Calculated properties

In-doped ZnTe (F-43m, 2.8×10²⁰ cm⁻³, 1.56% of Zn sites substituted) (ordered doping with neutral centers, lattice parameters constrained to undoped r2SCAN+rVV10 values, excluding spin-orbit coupling) was studied in TASK on r2SCAN geometries (remark: not checked against measurements), where its net magnetisation per impurity atom equals 1 Bohr magnetons, its local spin moment m_In equals 0.18 Bohr magnetons and its mag. moment on the atoms bonded to In equals 0.42 Bohr magnetons.
Within r2SCAN on HSE06 geometries, La_Zr–Ti_Zr in monoclinic zirconium(IV) oxide in P2_1/c (charge -2, spin 1/2, about C1 symmetry, nucleus: Zr with 7 O at 2.05 to 2.32 Å, 3.55 Å from the atom with the most spin) (remark: not checked against measurements) is found to have a ⁹¹Zr nuclear quadrupole coupling constant (NQCC) of -30.2 MHz.
Within rev-vdW-DF2, the elementary step Al(Me-amd)* → Al* + Me-amd* on the Cu(111) surface (Me-amd: N,N'-dimethylacetamidinate) (remark: this method puts whole depositions too far uphill) is found to have a reaction energy E_rxn, non-interacting separate adsorbates of 1.45 eV.
The etch step *Ga + *OH + HF(g) → *Ga-F + H2O(g) (HF turning OH into H2O; once the site has reacted with 1 HF) on bare β-Ga2O3(010) slab (simulation box with 1.37 nm² in-plane area) was studied in transition-state theory on rev-vdW-DF2//r2SCAN+rVV10 (remark: not checked against measurements; the products lie above the transition state; the surface is metastable, as it has a lower form), where its base-10 logarithm of the reaction rate in s⁻¹ per unoccupied site, starting from the gaseous reactant at 1 Torr and 250 °C equals 4.9 and its base-10 logarithm of the reaction rate in s⁻¹ per unoccupied site, starting from the gaseous reactant at 1 Torr and 600 °C equals 3.9.
SiH3SiHSiH3 adsorbed on Si-terminated tetragonal WSi2(112) precovered with 9.6 Si per nm² (1.24 nm² cell) was studied in rev-vdW-DF2 (remark: the surface itself rearranges), where its Bader charge on the adsorbate (net) equals 0.06 e, its change in surface work function after adsorption equals -0.35 eV and its top harmonic vibrational frequency of the adsorbed species equals 2157 cm-1.
Within RPBE//r2SCAN+rVV10, the etch step F(g) → F (on its neighbour Ge), with none of the surface's bonds parted (the first reaction of F• near the Ge-Ge back bond of (*Ge)2GeBr2; once the site has reacted with 1 Br2) on Ge(100)-(2×1):Br with one Br on each dimer atom (periodic surface cell, 1.28 nm² in area) (remark: not checked against measurements; includes the strain of a crowded layer; its electronic state is in doubt; one ligand starts as a bridge to another atom) is found to have an energy change from the separated reactants to the product of -2.62 eV.
An O atom (neighbours Ga at 1.91 Å (which has 3 O), Zn at 1.92 Å (3 O), Zn at 2.04 Å (4 O), Zn at 2.33 Å (5 O); 3.12 Å from the defect) at an O vacancy holding one H (charge 0; as H on metal; the missing O was bonded to 1 Ga and 2 Zn; nearest metals Ga at 1.8 Å, Zn at 1.9 Å, Zn at 1.9 Å, Zn at 3.2 Å and Zn at 3.3 Å) in amorphous gallium zinc oxide with an atomic Ga:Zn ratio of 1:5 was studied in HSE06 on r2SCAN geometries (remark: not checked against measurements; a learned potential made the glass; it may ionize in a larger cell; this form is never the stable one in HSE06), where its Fermi contact coupling A_iso of ¹⁷O equals -98.0 MHz, its oxygen-17 principal hyperfine parameter A of smallest magnitude equals -85.0 MHz, its ¹⁷O HFC tensor principal value of intermediate magnitude equals -85.0 MHz and its largest-magnitude principal component of the oxygen-17 hyperfine interaction equals -123 MHz.
A surface Hf atom (bonded to 6 O, and to Cl of the adsorbate; 1.9 Å below the adsorbate-free surface's top heavy atom; one of 2 alike) beside reacted SiCl4 (split into Cl3Si (on Hf and O) and Cl (with no bond to the surface)) on hydroxylated (-111) surface of monoclinic HfO2 (2.3 terminal OH/nm², 2.3 bridging OH/nm², 2.3 H2O/nm²) (adsorption density 0.76 nm⁻²) was studied in r2SCAN+rVV10 (remark: other products may be lower), where its shortest Hf–O bond length equals 2.00 angstrom, its Hf-O bond length (max) equals 2.32 angstrom and its Hf(surface)-Cl(adsorbate) bond distance equals 2.67 angstrom.
Within r2SCAN with a full core hole, an O atom (neighbours Ga at 1.94 Å (which has 5 O), In at 2.05 Å (6 O), In at 2.09 Å (6 O)) in amorphous indium gallium oxide with an atomic In:Ga ratio of 3:1 (defect-free quenched configuration #7, spectral broadening 1 eV, measured ZnO peak used as the energy calibration standard) (remark: such values missed their lab check; a learned potential made the glass) is found to have a leading-edge position of the O K-edge XAS at σ_abs = 0.25 Mb of 531.58 eV, an absorption-weighted mean photon energy ⟨E⟩ at the O K edge from 528 to 548 eV of 538.57 eV, an E_peak (O K-edge XAS, peak 1 of 3) of 533.6 eV, a position of the 2nd of 3 oxygen K-edge absorption peaks of 537.7 eV and an O K-edge photoabsorption peak location (no. 3 of 3) of 540.8 eV.
Within r2SCAN+rVV10, the etch step (*Si)(*SiH)Si(OH)2 + H2O(g) + H2O(g) → (*SiH)Si(OH)3 + *SiH + H2O(g) (H2O breaking the Si-Si back bond, with a second H2O as the proton's relay; once the site has reacted with 1 H2O) on H-covered Si(110) with one adatom bound to each topmost Si (simulation box with 1.25 nm² in-plane area) (remark: its k-points omit Γ, so the gap may be too wide; the relay never takes the proton; the saddle covers only a later part of the step) is found to have a calculated E_gap (thin slab, incl. surface states, TS) of 2.11 eV.
The band of the O-C stretch of CH3 bonded to O (the higher in wavenumber of 2 such; 2 modes per cell) at the reacting site after the step Hf-O-H* + Ti(OMe)4 → Hf-O-Ti(OMe)3* + MeOH (earlier: HfCl4 binds at O-H and loses Cl as HCl, then H2O replaces the grafted group's Cl with OH, releasing HCl (three times)) on α-cristobalite SiO2(101) with 4.9 single silanols per nm² (1.6 nm² cell) was studied in r2SCAN+rVV10 (remark: such values missed their lab check in r2SCAN+rVV10; the product may have lower forms), where its harmonic frequency ω of the band's lowest-frequency mode equals 1146 cm-1, its highest harmonic frequency in the band equals 1180 cm-1, its harmonic infrared absorption frequency for surface-normal polarisation equals 1147 cm-1 and its harmonic wavenumber for an electric field parallel to the surface equals 1166 cm-1.
Within rev-vdW-DF2, Al(CH3)2 adsorbed on Al-terminated γ-TiAl(110) precovered with 8.8 Cl per nm² (1.37 nm² cell) (remark: this method missed its lab check on clean surfaces; the surface itself rearranges; the layer rearranges into a lower form than its reference; the search may have missed a lower arrangement of the layer; may include a further rebuilding of the surface; the layer is metastable) is found to have a formation energy (reference species: Al(s), CH4(g), H2(g)) of 0.60 eV.
Within LAK ΔSCF on r2SCAN geometries, an O atom (neighbours Ga at 1.81 Å (which has 4 O), Zn at 1.90 Å (4 O), Zn at 1.97 Å (4 O); 2.46 Å from the defect) at an O vacancy (charge 0; the missing O was bonded to 2 Ga and 2 Zn; nearest metals Ga at 1.5 Å, Zn at 1.6 Å, Zn at 2.3 Å, Ga at 2.7 Å and Ga at 3.5 Å) in In-Ga-Zn oxide (amorphous, 1:3:6 metal atomic ratio) (remark: not checked against measurements; a learned potential made the glass) is found to have a ΔBE(O 1s) relative to the O mean in the defect-free film of 0.02 eV.
The reaction Sr-O + H2 → Sr-H + H-O of one molecule with one Sr-O bond in a-SrTiO3 (single typical site, bond length 2.36 Å, first shell of target Sr: 8 O, of leaving O: 1 Ti and 3 Sr, angles to the bond at O: 102°, 110°, 118°) was studied in rev-vdW-DF2 on r2SCAN+rVV10 geometries (remark: the same calculation in r2SCAN+rVV10 missed its lab check on reaction energies; a learned potential made the glass; other bonds change too; the search is unsure in glasses with a metal; reducing the cations instead may be far more favourable; the attacked bond doesn't fully break), where its E(product) − E(empty glass) − E(free molecule) equals 1.58 eV.
Within binary-encounter-Bethe (BEB) theory on G0W0 levels//ωB97X-D3(BJ), gaseous As2 (name: diarsenic) (remark: this method missed its lab check) is found to have a peak electron-impact total ionization cross section (TICS) of 8.86 Å².
The reaction Ni* + Cl* + H(Me2amd)(g) → Ni(Me2amd)* + HCl(g) (Me2amd = N,N'-dimethylacetamidinate) at the added Ni atom (originally bonded to 4 Cl) on NiCl2(10-14) surface with one added formula unit of NiCl2 (periodic surface cell, 1.44 nm² in area) was studied in HSE06-D3(BJ)//r2SCAN+rVV10 (remark: not checked against measurements), where its reaction energy of the ligand uptake step equals -0.60 eV.